Q: What does r2SCAN give for double perovskite Ca₂InTaO₆?
A: The electron density of states mass is 0.86 m_e, the effective density of conduction states at 300 K is 2e+19 per cm³, the distance to the next conduction band is 0.00 eV, the hole mass is 4.9 m_e, the hole density of states mass is 13 m_e and the effective density of valence states at 300 K is 1.2e+21 per cm³.